Calculated properties

Formula & Symmetry & System & Theory & Remark & Bulk modulus K [GPa] & expt. \\
\hline
Ag$_{3}$MnF$_{7}$ & Cm, #8 & - & PET-OMat-S (machine-learned potential) & - & 29 & - \\
LaRhP & P63/mmc & - & PET-OMAD-S (machine-learned potential) & - & 115 & - \\
CdTaNi$_{2}$ & P4/mmm, #123 & - & PBEsol & - & 150 & - \\
NbOs3 & Pm-3m & - & PET-OMat-S (machine-learned potential) & - & 298 & - \\
Mg$_{2}$ZnAl & P4mm, #99 & - & PBEsol & - & 52 & - \\
CsTiS2 & R3m & - & r2SCAN & - & 46 & - \\
K2NiCoH6 & P-3m1 & - & r2SCAN & - & 34 & - \\
WNi$_{2}$Ga & P4/mmm, #123 & - & r2SCAN & - & 223 & - \\
FeCo$_{2}$Ni & P4/mmm, #123 & using the WCo$_{2}$Ni cell parameters & PET-OMat-S (machine-learned potential) & - & 154 & - \\
ordered WS$_{0.5}$Se$_{0.5}$Te & P3m1, #156 & - & rev-vdW-DF2 & - & 47 & - \\
LiZrRhPb & F-43m, #216 & - & PET-OMat-S (machine-learned potential) & - & 112 & - \\
Ga2Se2S & Cm & on the lattice of Sb2Se2S & r²SCAN+rVV10 & doubtful: a control may not isolate what it is meant to, or may not be quite as described & 10 & - \\
Hf$_{3}$VO$_{8}$ & Pm, #6 & - & PET-OMat-S (machine-learned potential) & doubtful & 120 & - \\
TaV$_{3}$Co$_{4}$Ge$_{4}$ & Cc, #9 & - & MACE-MPA-0 (machine-learned potential) & - & 197 & - \\
CaTl$_{2}$Bi$_{2}$ & Cmcm, #63 & - & PET-MAD-S 1.6 (machine-learned potential) & doubtful: it relaxed to a cell whose proportions differ from the given one's by over 8% & 29 & - \\
BaAl$_{2}$Zr$_{2}$O$_{8}$ & P-3, #147 & - & SevenNet-l3i5 (machine-learned potential) & - & 63 & - \\
MnFe$_{3}$PdPt$_{5}$ & Pmm2, #25 & using the MnFe$_{3}$PdNi$_{5}$ cell parameters & MACE-MPA-0 (machine-learned potential) & - & 463 & - \\
TaMnPt$_{6}$ & P4/mmm, #123 & - & PBEsol & - & 267 & - \\
Mg$_{3}$Cu$_{4}$Ga & I4/mmm, #139 & - & PET-OMat-S (machine-learned potential) & - & 78 & - \\
Li4Co7O16 & P21 & - & PBEsol & - & 116 & - \\
plumbous oxide (PbO) & Fm-3m, #225 & - & AM05 & - & 93 & PbO (phase not stated): bulk modulus 23.1 GPa \\
Fe$_{4}$Pt$_{3}$Mn & Pmmm, #47 & - & MACE-MPA-0 (machine-learned potential) & - & 171 & - \\
Mg3HgZnTe5 & R3m & - & PET-MAD-S 1.6 (machine-learned potential) & - & 38 & - \\
Cd$_{3}$SbI$_{3}$ & Pm-3m, #221 & - & r2SCAN & - & 39 & - \\
HfTiNi & Pnma, #62 & - & PBEsol & - & 149 & - \\
V$_{5}$In & Cmmm, #65 & - & r2SCAN & - & 169 & - \\
MnIrCoAl & P4/nmm, #129 & - & PET-OMat-S (machine-learned potential) & - & 198 & - \\
Rb2Hg3Pb2S8 & P-1 & - & PBEsol & - & 19 & - \\
Lu$_{2}$RuIr & Fm-3m, #225 & - & HSE06 & - & 146 & - \\
dipotassium monoxide (K$_{2}$O) & Pnma, #62 & - & r2SCAN & - & 30 & - \\
YMnFeSi$_{2}$ & F222, #22 & ordered, space group F222 & PET-OMat-S (machine-learned potential) & - & 129 & - \\
TiCo$_{5}$ & F-43m, #216 & using the HfCo$_{5}$ cell parameters & r2SCAN & doubtful & 138 & - \\